Calculated properties

Mg-on-Hf substitutional defect near the amorphous HfO₂/amorphous SiO₂ heterointerface, 0.2 Å into the amorphous SiO2 from interface 2, at a site bonded to 7 O / HISS (remark: one site in one model; a metastable level in HSE06; not converged with the cell's size; the same calculation in HSE06 missed its lab check) / E(-1/-2) − EV, with EV of amorphous HfO₂: 1.25 eV